Calculated properties

According to DFT (r2SCAN), Y₄PtAl₃ (Pmm2) has a total magnetic moment per atom of 0.1 μ_B/atom.

According to DFT (r2SCAN), Y5Fe (C2/m) has a total magnetic moment per atom of 0.0 μ_B/atom.